DFT results

According to PBEsol, wurtzite InN (P63mc) (+0.75% biaxial strain in the (0001) plane) has a frequency of the lowest Γ-point optical mode (negative values denote imaginary frequencies) of 85.42 1/cm.
At the SevenNet-0 (machine-learned potential) level, Ta₈Nb₂CrMo (I4/mmm) shows a frequency of the lowest Γ-point optical mode (negative values denote imaginary frequencies) of 45.86 1/cm.
According to PBEsol, Na₂YLaO₄ (P2/m) has a frequency of the lowest Γ-point optical mode (negative values denote imaginary frequencies) of 61.46 1/cm, an average electronic part of the relative permittivity of 3.765 and an orientationally averaged refractive index in the long-wavelength limit of 1.940.
According to MACE-MPA-0 (machine-learned potential), YNiZn4 (F-43m) has a frequency of the lowest Γ-point optical mode (negative values denote imaginary frequencies) of -85.73 1/cm.